1. amorphous In-Ga-Zn-O (In:Ga:Zn = 5:1:6), O atom (bonded to 1 In and 2 Zn; to 2 In and 2 Zn without the defect; 3.43 Å from the defect) at an O vacancy with one H 2.6 Å away (charge -1; as H on metal; the missing O was bonded to 2 In and 2 Zn; the metals nearest to the vacant site are In at 1.6 Å, In at 1.9 Å, Zn at 2.6 Å, Zn at 2.7 Å and Zn at 2.9 Å): r²SCAN (remark: not checked against measurements; a learned potential made the glass; it may ionize in a larger cell; metals trap two of the electrons, and in HSE06 such forms are almost never as stable as charge +1; without the cell's charged background, about 0.2 eV higher per unit of positive charge; with the core hole its sign may differ) initial-state O 1s core-level binding energy shift relative to the O average in the defect-free film -0.55 eV, ΔE_B(O 1s, initial state) with respect to the same site in the defect-free cell -0.57 eV
2. tetragonal W2N (ditungsten nitride) in I41/amd, No. 141, self-supporting film (orientation (100), thickness 0.64 nm), 3-layer slab at 300 K, current in the [010] direction: RPBE on rescaled r2SCAN geometries (remark: not checked against measurements) G_ball/W 5.71 G₀/nm, Sharvin conductance per unit area 0.681 ×10¹⁵ S/m², ratio of ballistic conductance per cross-sectional area to that of the bulk 0.771, (σ/τ)/(σ/τ)_bulk at equal constant τ 0.670
3. GaN (gallium(III) nitride), Mn-H pair (Mn_Ga–H_i), charge 0, spin 5/2, about C3v symmetry, nucleus: Ga with 4 N at 1.90 to 1.96 Å, 3.28 Å from the atom with the most spin, mean of 6 alike: HSE ⁶⁹Ga nuclear quadrupole coupling eQV_zz/h -10.1 MHz, EFG asymmetry parameter η 0.50, spin-up minus spin-down electron count in the atom's Voronoi cell 0.010 electrons, spin-up minus spin-down s occupation in the atom's PAW sphere 0.004 electrons, PAW-sphere p spin population of the atom 0.004 electrons, N_d↑ − N_d↓ in the atom's PAW sphere 0.003 electrons
4. ZnTe in F-43m, B on Zn's site, charge +1, no free-carrier scattering, 1e20 defects/cm³: r2SCAN + T-matrix and Boltzmann transport (remark: this method missed its lab check on dopants that give free carriers; the defect's scattering is probably a little low) phononic thermal conductivity k_ph at 200 K 20.6 W/m-K, phononic thermal conductivity k_ph at 400 K 10.6 W/m-K, phononic thermal conductivity k_ph at 600 K 6.77 W/m-K
5. wurtzite GaN co-doped with Zn (8.33% of cation sites) and Si (8.33% of cation sites), (0001) thin film, in-plane biaxial strain +2%, one Ga40Zn4Si4N48 quasirandom supercell, homogeneous ferroelectric switching along the path through the planar h-BN-like configuration: r2SCAN+rVV10 (remark: not checked against measurements) ΔE_sw (switching barrier) 460.0 meV per formula unit, energy offset of the reversed-polarization state from the starting state, without dopant migration 0.6 meV per formula unit, ½ΔP on switching, c-axis component 128.2 μC/cm2
6. OH adsorbed on chlorinated α-Al2O3(0001), with 5.1 terminal Cl and 5.1 bridging OH per nm², molecular adsorbate, areal density 0.73 nm⁻²: RPBE-D3//r2SCAN+rVV10 (remark: not checked against measurements) adsorption energy (negative if bound) -1.23 eV
7. zirconium-doped 2H-MoS2 (P63/mmc) at a doping concentration of 2.3×10²¹ cm⁻³ (12.5% of Mo sites), layered bulk, neutral dopants in a periodic supercell, undoped r2SCAN+rVV10 lattice parameters, without SOC: r2SCAN on r2SCAN+rVV10 geometries (remark: not checked against measurements) separation of the K conduction valley above the conduction band edge in the pristine host 0.064 eV
8. amorphous oxide of In and Ga in the atomic ratio 2:1, Ga atom (bonded to 4 O; 3.87 Å from the defect) at an O vacancy (charge +2; the missing O was bonded to 4 In; nearest metals In at 2.3 Å, In at 2.3 Å, In at 2.5 Å, In at 2.7 Å and Ga at 3.8 Å): r²SCAN (remark: such values missed their lab check; a learned potential made the glass) NQCC C_Q for Ga-71 -19.5 MHz, EFG asymmetry parameter η 0.55
9. bilayer of HfSSe (Se-Hf-S from the bottom) on GaSe midway between AbbA BaC and AbbA CbA stacking, stacking written from the bottom layer up, anion sites capitalized, lattice mismatch fully accommodated by strain: optB86b-vdW (remark: not checked against measurements) electrostatic potential offset between vacuum plateaus (top minus bottom) -13.0 mV
10. amorphous In2O3 (a-In2O3), In atom (with a share of the trapped electrons; neighbours O at 2.15, 2.17 and 2.31 Å; nearest metal In at 2.99 Å; 1.66 Å from the defect) at an O vacancy with one H 2.5 Å away (charge -1; as H on metal; the missing O was bonded to 3 In; the metals nearest to the vacant site are In at 1.7 Å, In at 2.0 Å, In at 2.5 Å, In at 3.3 Å and In at 4.0 Å): HSE06 on r2SCAN geometries (remark: such values missed their lab check, which had only other elements; a learned potential made the glass; it may ionize in a larger cell; metals trap two of the electrons, and in HSE06 such forms are almost never as stable as charge +1) QCC C_Q for In-115 -307 MHz, EFG asymmetry parameter η 0.71
11. reaction Al(CH3CH(CH2)CH3)2* + ZrCp2Cl2* → Al(CH3CH(CH2)CH3)2Cl* + ZrCp2Cl* on Al-terminated D023-ZrAl3(110): optB88-vdW//rev-vdW-DF2 (remark: this method puts whole depositions too far uphill) reaction energy at infinite separation of the adsorbed species -0.40 eV
12. HfO2 on Al2O3 (both amorphous), O atom (bonded to 3 Al at 1.79 to 1.89 Å; 7.6 Å from the defect's centre; 2.8 Å into the amorphous Al2O3 from the interface) at interstitial H (charge -1; 2.3 Å into the amorphous HfO2 from the interface) in a stack: r2SCAN ΔSCF on HSE06 geometries (remark: atoms' shifts narrowly missed their lab check; one small model of the interface) O 1s core-electron binding energy shift (ΔCEBE), zeroed at the interior average of the amorphous Al2O3 film without the defect -0.35 eV
13. protolytic elimination of CH4 from Ga(CH3)(OH)2 + H2O to form Ga(OH)3 in the gas phase: PBE0-D3(BJ)//ωB97X-D3(BJ) (remark: the same calculation in ωB97M-V missed its lab check on activation energies) ΔH‡ (298 K, singlet path, vs. separated reactants) 62.1 kJ mol⁻¹
14. θ-CuAl2(001) (Al-terminated)/WC-type TaN(0001) (N-terminated) CSL interface with S in place of Cu, one solute per 1.08 nm² of interface, lattice-matched at 3:15 surface cells with a 15° twist, mismatch strain of 0.1% and -3.7% taken up by TaN: RPBE (remark: the same calculation in r2SCAN missed its lab check; an idealized interface, with no sites tried inside the TaN; the conductor would break within itself first; the fracture surfaces are metastable) effect of solute on work of separation, per solute atom, Rice-Wang (positive = cohesion-enhancing, negative = embrittling), CuAl2-side fracture surface carrying the solute -0.99 eV
15. ferroelectric orthorhombic hafnium dioxide, Sc-Ta pair (Sc_Hf–Ta_Hf), charge -1, spin 1/2, about C1 symmetry, nucleus: Hf with 7 O at 2.01 to 2.25 Å, 3.9 Å from the atom with the most spin: HSE (remark: hardly checked against measurements for such a metal; the electron may be partly the host's own; the isotropic part lacks core polarization) isotropic hyperfine coupling constant of ¹⁷⁷Hf 7.59 MHz, dipolar ¹⁷⁷Hf hyperfine coupling constant T (A∥ = a_iso + 2T) 0.53 MHz
16. CH3 adsorbed on Al-terminated RuAl(100) precovered with 1.9 tmm per nm², 1.07 nm² cell, tmm: trimethylenemethane: rev-vdW-DF2 nearest surface Al distance from adsorbate C 2.01 Å, C–H bond length in the adsorbate 1.10 Å
17. C-type yttrium(III) oxide, Fe substitutional on Y (Fe_Y), charge -1, spin 2, on the Y site with 6 O at a mean 2.28 Å, about Ci symmetry, nucleus: O with 3 Y at 2.22 to 2.28 Å and 1 Fe at 2.30 Å, 2.3 Å from the atom with the most spin, mean of 4 alike: r2SCAN on HSE06 geometries ¹⁷O NQCC -1.99 MHz, spin-up minus spin-down electron count in the atom's Voronoi cell 0.039 electrons
18. Ar diffusion along the Σ5(210)[001] STGB in fcc Rh: GGA-PBEsol (remark: the same calculation in r2SCAN missed its lab check; may depend on the cell's width) minimum activation energy over directions, referenced to bulk diffusion -0.78 eV, difference between grain-boundary and bulk activation energies plus segregation energy (lowest-barrier direction) -2.87 eV
19. polar orthorhombic Hf0.5Zr0.5O2 (space group 29) with cation-site Tm at 6.25% and compensating O vacancies on 1.56% of the O sublattice, fully relaxed, one Hf15Zr15Tm2O63 SQS, uniform shift-across (SA) switching path through Pbcm, O passing through the cation planes: LDA (remark: the same calculation in r2SCAN+rVV10 missed its lab check; real films switch at far lower fields) E_c (intrinsic, max. path slope, forward) 18.2 MV/cm, intrinsic coercive field from max. dE/dP along the path, backward switching 16.7 MV/cm
20. amorphous oxide of In and Ga in the atomic ratio 1:2, H atom (neighbours Ga at 1.66 Å (which has 3 O), In at 1.95 Å (4 O); nearest O at 2.70 and 2.77 Å) at an O vacancy holding one H (charge +1; as H on metal; the missing O was bonded to 1 In and 2 Ga; nearest metals Ga at 1.7 Å, In at 2.2 Å, Ga at 2.4 Å, In at 3.2 Å and Ga at 3.6 Å): LAK on r2SCAN geometries (remark: such values missed their lab check, which had only other elements; a learned potential made the glass) ²H quadrupole coupling C_Q (eQV_zz/h) 0.072 MHz, EFG asymmetry parameter η 0.25
21. amorphous InGaZnO4 surface with 6.9 OH groups per nm², band of the bend of OH bonded to two Zn (mixed with the bend of OH bonded to Ga and In; the lower in wavenumber of 2 such; one mode per cell) at the reacting site before the step O-H* + O-SiH2(NEt2)* → (O)2SiH2* + HNEt2 (earlier: SiH2(NEt2)2 binds at O-H and loses NEt2 as HNEt2), slab model with a cell area of 1.2 nm²: rev-vdW-DF2 (remark: such values missed their lab check in r2SCAN+rVV10; one small patch, and a learned potential made the glass) harmonic frequency 719 cm⁻¹
22. hydrogen atom adsorbed on Al/Ir-terminated IrAl (110) with a prior H coverage of 11.7 per nm², periodic surface cell of 1.02 square nanometres: RPBE//rev-vdW-DF2 (remark: the same calculation in rev-vdW-DF2 missed its lab check on clean surfaces) E_f [reference species: H2(g)] -0.38 eV, E_ads − E_ads(clean surface), positive if weaker 0.14 eV
23. outward diffusion of C at the Al-terminated Al3Ta(110) surface, 1.4 C atoms/nm², from its most stable site 2.15 to 5 Å deep to that up to 2.15 Å deep: BEEF-vdW on rescaled rev-vdW-DF2 geometries (remark: not checked against measurements; a whole plane shifted sideways, so it may depend on the slab's size; a lower route may have been missed) energy barrier for the entire pathway, neglecting zero-point vibrational energy 2.16 eV
24. monoclinic ZrO2 in P21/c, Ge on Zr's site next to N on O's site, charge +3, on the O site with 3 Zr at 2.05 to 2.16 Å, atom: Zr with 6 O at 2.03 to 2.25 Å and 1 N at 2.50 Å, 2.3 Å from the defect: HSE06 ΔSCF on r2SCAN geometries (remark: such values missed their lab check, which had only other elements) Zr 3d core-level shift relative to the perfect crystal 0.62 eV
25. α-cristobalite SiO2(101) with 4.9 single silanols per nm², adsorbed product of the step O-Mn(EtCp)* + HCOOH → O-Mn(O2CH)* + EtCpH (earlier: Mn(EtCp)2 binds at O-H and loses EtCp as EtCpH), coverage 0.61 per nm²: r2SCAN on r2SCAN+rVV10 geometries (remark: the product may have lower forms) vacuum-level shift upon adsorption (vs. the adsorbate-free surface) -0.24 eV
26. clean Mo(110) surface, band of the umbrella of CH3 bonded to N (2 modes per cell) at the reacting site before the step NMe2* → MeN=CH2* + H* (earlier: NMe2 is adsorbed alone), slab model with a cell area of 1.1 nm²: r2SCAN+rVV10 (remark: such values missed their lab check in r2SCAN+rVV10) intensity-weighted average harmonic wavenumber 1445 cm⁻¹, harmonic band position after H → D exchange 1112 cm⁻¹
27. elementary step Al(CH3)I2* → AlI2* + CH3* over Al/Cu-terminated η2-CuAl(001) with lattice axes ordered b < c < a: harmonic transition-state theory on RPBE//rev-vdW-DF2 log10 of the rate constant of the forward reaction in s⁻¹ at 200 °C 6.5, log10 of the rate constant of the forward reaction in s⁻¹ at 300 °C 7.5, log10 of the rate constant of the forward reaction in s⁻¹ at 400 °C 8.3, log10 of the reverse rate constant in s⁻¹ at 300 °C, per site at unit coverages 9.2, log10 γ at 300 °C, γ = reaction probability per gas-surface collision -0.1
28. the gas-phase addition Mo((CH3)3CN)2Cl2 + HI → Mo((CH3)3CNH)((CH3)3CN)Cl2I: transition-state theory with Eckart tunneling on r2SCAN-D4//ωB97X-D3(BJ) (remark: not checked against measurements; may be far slower at low pressure) log10 of the high-pressure-limit rate constant (cm³ molecule⁻¹ s⁻¹) at 100 °C -13.0, log10 of the high-pressure-limit rate constant (cm³ molecule⁻¹ s⁻¹) at 200 °C -13.1, log10 of the high-pressure-limit rate constant (cm³ molecule⁻¹ s⁻¹) at 300 °C -13.2, log10 of the high-pressure-limit rate constant (cm³ molecule⁻¹ s⁻¹) at 400 °C -13.2
29. bare (100)-oriented TiC surface, ordered monolayer of the amine C12H27N (R-NH2 → RNH2*, R = dodecyl), surface density 3.57 molecules per nm², 1 in each cell: optB88-vdW on rev-vdW-DF2 geometries (remark: not checked against measurements) reaction energy per molecule relative to the uncoated surface and gas-phase molecules (negative = favorable) -2.25 eV
30. clean (010) surface of β-Ga2O3, C atom (in C4H12NSi; bonded to 3 H and N; 2.3 Å above the adsorbate-free surface's top heavy atom) of reacted SiMe2(NMe2)2 (split into C4H12NSi (on Ga and O) and C2H6N (on Ga)), surface concentration Γ = 0.73 nm⁻²: HSE06 ΔSCF on r2SCAN+rVV10 geometries (remark: its lab check passed, but had no case like this; the surface is metastable, as it has a lower form; other products may be lower) E_B(C 1s) (adsorbate-free surface E_vac = 0, calibrated to one experimental line) 291.36 eV
31. C_O-H complex near the amorphous Al2O3/bixbyite In2O3(001) interface, 0.4 Å into the a-Al2O3 from interface 1: HSE (remark: one site in one model; the defect moves or rebonds away from this site; this method missed its lab check) C-13 A_iso for the atom with the most unpaired spin in the +4 charge state 267.8 MHz
32. HfO2 in the antipolar Pbca structure, dual-substituted on the cation sublattice with 6.25% Sr and 12.5% Ta, cell and ions relaxed to zero stress, single Hf26Ta4Sr2O64 SQS cell: r²SCAN (remark: not checked against measurements) E − E_Pca2_1 -11.6 meV per formula unit